{"compound": "free-standing (011) slab of polar orthorhombic (Pca21) HfO₂ with 8 cation layers", "system": "bulk P ∥ c, 1×2 cell, 3 × [OH⁻(ads) on the +P face, H⁺(ads) on the −P face] per 74 Å² cell", "method": "r²SCAN+rVV10", "remark": "not checked against measurements", "E(parent bulk) − E(monoclinic P21/c bulk) [meV per cation]": 44.8}
{"compound": "freestanding ZrO₂ membrane with (011) faces and 5 cation layers, derived from the centrosymmetric Pbcn polymorph", "system": "indexed with a = 5.0 Å, b = 5.6 Å, c = 5.2 Å, no adsorbates", "method": "PBEsol on r²SCAN+rVV10 geometries", "remark": "not checked against measurements", "E(parent bulk) − E(monoclinic P21/c bulk) [meV per cation]": 159.5}
{"compound": "free-standing (100) slab of polar orthorhombic (Pca21) Hf₀.₅Zr₀.₅O₂ with 2 cation layers", "system": "alternately stacked Hf and Zr planes, polar direction parallel to c, bare faces designated by the polarization of the bulk-truncated slab", "method": "PBEsol on r²SCAN+rVV10 geometries", "remark": "not checked against measurements", "E(parent bulk) − E(monoclinic P21/c bulk) [meV per cation]": 55.2}